Computed values

Calculations on ordered Hf$_{0.8}$Ti$_{0.2}$N in I4/mmm, #139 with PBEsol yield a volume of 11 Å³ per atom.